Computed values

Q: What does DFT-r2SCAN give for HfGa (C2/c) (without spin polarization)?
A: The crystallographic density Dx is 11.08 g/cc, the cohesive energy Ec is 5.11 eV/atom and the DOS(EF) is 0.436 per eV per atom.

Q: What does optB86b-vdW give for AgBiO2 (P21/m)?
A: The crystallographic density Dx is 8.11 g/cc and the E_hull (compound itself excluded from the hull) is 18 meV per atom.

Q: What does r2SCAN+rVV10 give for CuTaF₈ (P2₁/c)?
A: The crystallographic density Dx is 5.09 g/cc, the E_hull (compound itself excluded from the hull) is 15 meV per atom and the cohesive energy Ec is 4.71 eV/atom.

Q: What does DFT-r2SCAN give for AgPtAuO2 (P2/m)?
A: The crystallographic density Dx is 13.04 g/cc, the E_hull (compound itself excluded from the hull) is 48 meV per atom, the cohesive energy Ec is 3.89 eV/atom and the DOS(EF) is 0.18 per eV per atom.